Simulation summary

According to r²SCAN with spin–orbit coupling, Mn2NiZnN [P4/mmm] has an orbital moment per Mn atom (M ∥ c) of 0.010 μ_B and an orbital magnetic moment of manganese with spins along the a axis of 0.005 μ_B.

According to r²SCAN+U, MnAg2TeO6 [R3] (600 K) has a wavenumber below which vibrational modes carry 50% of the heat current of 103 1/cm and a wavenumber below which vibrational modes carry 90% of the heat current of 325 1/cm.

At the r²SCAN+rVV10 with HSE06 band edges level, P-4m2 HgCdTe2(001) [zincblende (100)] on Fm-3m PbTe(100) (remark: this method missed its lab check) shows a CBO (HgCdTe2 − PbTe) of -0.21 eV.

At the r²SCAN+U level, IrNiTeO6 [P-31c] shows a magnitude of e²qQ/h at the Ir site of 414 MHz and a highest pure quadrupole resonance frequency of iridium of 207 MHz.

At the r²SCAN with spin–orbit coupling level, Pd2Ni [C2/m] shows an orbital magnetic moment of nickel with spins along [0.34 0 1] of 0.068 μ_B.

At the r²SCAN level, TiPt5Si [P4/mmm] shows a silicon electric field gradient (V_zz) of 0.85 ×10²¹ V/m².

According to HSE06 with spin–orbit coupling, FePS [P2_1/c] has a relaxation-time-normalized electrical conductivity of the undoped crystal along its most conductive axis at 600 K of 0.00011 ×10¹⁸ per Ω m s, a relaxation-time-normalized electrical conductivity of the undoped crystal along its most conductive axis at 900 K of 0.0085 ×10¹⁸ per Ω m s, an electrical conductivity divided by relaxation time (undoped, second-best conducting axis, 600 K) of 6.8e-05 ×10¹⁸ per Ω m s, an electrical conductivity divided by relaxation time (undoped, second-best conducting axis, 900 K) of 0.0059 ×10¹⁸ per Ω m s, a smallest eigenvalue of the σ/τ tensor at zero doping and 600 K of 6.8e-05 ×10¹⁸ per Ω m s and a smallest eigenvalue of the σ/τ tensor at zero doping and 900 K of 0.0053 ×10¹⁸ per Ω m s.

According to r²SCAN with HSE06 band edges, Al on Ge's site in post-perovskite MgGeO3 [Cmcm] (in the growth that favours it most) (remark: further charges may be stable) has a formation energy for E_F in the middle of the band gap of 0.35 eV.

According to r²SCAN+rVV10, CuCa [P6_3/mmc] has a lowest plasmon frequency of 2.89 eV and an extent of the optically clear region above the plasmon energy of 0.00 eV.

According to r²SCAN with spin–orbit coupling, C18H14MnN8O4 [P-1] has an anisotropy constant K of 0.0025 MJ/m³ and a magnetocrystalline anisotropy energy of 0.0081 meV per magnetic atom.

At the r²SCAN level, 197Au Mössbauer spectroscopy of Sn2Au2La [I4/mmm] shows a QS(Au) of -1.88 mm/s, a gold electric field gradient (V_zz) of -17.8 ×10²¹ V/m² and an electric field gradient asymmetry η at the gold nucleus of 0.00.

At the r²SCAN level, 197Au Mössbauer spectroscopy of Au2Pd5Ta [I4/mmm] shows a QS(Au) of 0.19 mm/s, a gold electric field gradient (V_zz) of 1.75 ×10²¹ V/m² and an electric field gradient asymmetry η at the gold nucleus of 0.00.

According to r²SCAN with HSE06 band edges, K on Ba's site in BaNb2O6 [Pbam] (in the growth that favours it most) has a formation energy for E_F in the middle of the band gap of 0.24 eV.

According to DD-RSH-CAM, an Y antisite on the Bi site in BiY3O7 [P-1] (at (0, 0, 0.5) on the 1b Wyckoff position) (remark: further charges may be stable) has a trap level E_t − E_v (−/0) of 1.47 eV and a trap depth E_c − E_t (−/0) of 2.73 eV.

At the HSE06 level, a configurationally random alloy of As1.267Bi0.733Te3 [R-3m] shows a computed minimum direct energy gap of 0.89 eV and a computed bandgap bowing coefficient b of -0.22 eV.

According to r²SCAN with HSE06 band edges, C on O's site in La3BO3N2 [Pnma] (site 4c at 0.4 0.25 0.42) has a trap depth E_c − E_t (2−/−) of 0.19 eV.

According to r²SCAN, Ca2P2O7·2H2O [P-1] (at 300 K) has a heat-capacity-weighted anharmonic phonon linewidth as a percentage of frequency of 3.0.

According to HSE06 with spin–orbit coupling, hole transport in Nb2Ba6O11 [P1] (remark: The holes are so heavy that they may hop rather than move in bands, which the calculation assumes) has a (PF/τ)_max (300 K) of 6.0 ×10¹⁰ W/(m K² s), a (PF/τ)_max (600 K) of 4.4 ×10¹⁰ W/(m K² s) and a (PF/τ)_max (900 K) of 4.0 ×10¹⁰ W/(m K² s).

According to r²SCAN, the 197Au Mössbauer spectrum of Sr2Pd4AuGe3 [P-4m2] has a QS(Au) of 0.80 mm/s, a gold electric field gradient (V_zz) of 7.55 ×10²¹ V/m² and an electric field gradient asymmetry η at the gold nucleus of 0.00.

At the r²SCAN with spin–orbit coupling level, Pt6CrZr [P4/mmm] shows an anisotropy constant K of -0.49 MJ/m³ and a magnetocrystalline anisotropy energy of -0.38 meV per magnetic atom.

At the r²SCAN with spin–orbit coupling level, RhNiFe2 [Cmmm] shows an orbital magnetic moment of iron with spins along the a axis of 0.059 μ_B, an orbital magnetic moment of rhodium with spins along the a axis of 0.048 μ_B, an orbital moment per Fe atom (M ∥ c) of 0.062 μ_B and an orbital moment per Rh atom (M ∥ c) of 0.049 μ_B.

According to r²SCAN, the 189Os Mössbauer spectrum of TmOsB2 [Pnma] has an e²qQ for Os of 12.07 mm/s, an osmium electric field gradient (V_zz) of 16.9 ×10²¹ V/m² and an electric field gradient asymmetry η at the osmium nucleus of 0.69.

At the HSE06 with spin–orbit coupling level, CaIn2P2 [R-3m] shows a c-axis electrical conductivity per relaxation time σ/τ of the undoped material at 600 K of 0.00019 ×10¹⁸ per Ω m s and a c-axis electrical conductivity per relaxation time σ/τ of the undoped material at 900 K of 0.013 ×10¹⁸ per Ω m s.

At the r²SCAN+rVV10 with HSE06 band edges level, Ca2SiO4 (010)/Bi2SiO5 (100) (remark: this method missed its lab check) shows a CBO (Ca2SiO4 − Bi2SiO5) of 2.07 eV.

At the r²SCAN level, Ti4PN2 [Cmcm] shows a lowest plasmon frequency of 20.11 eV.

At the r²SCAN level, cadmium selenate [Pmn2_1] shows a Cd root mean square displacement (1D RMSD) at 298 K of 0.112 Å, a Se root mean square displacement (1D RMSD) at 298 K of 0.093 Å and an O root mean square displacement (1D RMSD) at 298 K of 0.123 Å.

According to r²SCAN, CoNi5Ir2 [Pbam] has an electric field gradient asymmetry η at the cobalt nucleus of 0.08, an iridium electric field gradient (V_zz) of -1.95 ×10²¹ V/m² and an electric field gradient asymmetry η at the iridium nucleus of 0.26.

At the r²SCAN with HSE06 band edges level, F on the O site in niobium dioxide [I4_1/a] (16f site at (0.1, 0.4, 0.01), most favorable growth conditions for the defect) (remark: further charges may be stable) shows a formation energy for E_F in the middle of the band gap of 0.00 eV.

At the r²SCAN+U level, FeAgO4 [P-1] shows an energy above hull (E_hull) of 170 meV/atom and a density of 5.29 g/cc.

According to r²SCAN, PdIrNi2 [P4/mmm] has an iridium electric field gradient (V_zz) of 7.12 ×10²¹ V/m² and an electric field gradient asymmetry η at the iridium nucleus of 0.00.

At the r²SCAN with spin–orbit coupling level, HfZr3Fe8 [R3m] shows an orbital magnetic moment of hafnium with spins along the a axis of -0.037 μ_B.

At the r²SCAN+rVV10 level, the 189Os Mössbauer spectrum of OsOF4 [P21/c] shows an e²qQ for Os of 9.45 mm/s, an osmium electric field gradient (V_zz) of 13.3 ×10²¹ V/m² and an electric field gradient asymmetry η at the osmium nucleus of 0.91.